Computed values

Compound  Space group  System  Method  Density of states within about 0.4 eV of the Fermi level [states/eV per atom]
Zr4CO  Pnc2  neutral Zr monovacancy (next to 1 C and 2 O), periodic cell with 24 atoms  GGA-PBEsol  0.753
Sr3In8Sn3  C2/m  neutral Sn vacancy (10-fold site), 28-atom cell  SOGGA  0.416
RuCuAl6  P2/m  -  N12  0.416
Ti2ZnN  P63/mmc  Si-on-Zn substitution, doped with 12.5% silicon  LDA  0.508